Computed values

monoclinic ZrO2 in P21/c, Al on Zr's site next to Al on Zr's site, charge -1, spin 1/2, about C1 symmetry, nucleus: Zr with 7 O at 2.09 to 2.25 Å, 3.42 Å from the atom with the most spin by PBEsol on HSE06 geometries (remark: this charge is never the stable one; the isotropic part is numerically unsure by about 3 MHz; the isotropic part lacks core polarization) → ⁹¹Zr isotropic hyperfine coupling constant 3.53 MHz